First-principles data

Ba<sub>2</sub>TaRuO<sub>6</sub> (Cmmm, #65), substitutional Cl on the O site (next to 2 Ru), 1 out of 18 | DFT-LDA | density of states N(E) averaged over approximately E<sub>F</sub> ± 0.4 eV: 0.273 states/eV per atom | spin polarisation of the electronic states near the Fermi level: -1.04 % | total magnetization of the cell: 1.833 Bohr magnetons | maximum spin magnetic moment on a single atom: 0.679 Bohr magnetons
WP2 (C2/m), neutral W interstitial, 36-atom cell | GGA-PBEsol | density of states N(E) averaged over approximately E<sub>F</sub> ± 0.4 eV: 0.368 states/eV per atom